HSE06//r2SCAN+rVV10 gives the reaction NH2(surface) + 1/2 Br2(g) → Br(surface) + 1/2 N2(g) + H2(g) on rearranged NH2/NH-terminated amorphous Si3N4 after replacement of 2.6 NH2/nm² with Br (cell area 1.16 nm²) (remark: not checked against measurements; its edge-sharing tetrahedra may be unusually reactive; one patch of a glass that a learned potential made) a mean reaction energy (from zero up to this coverage) of 0.25 eV.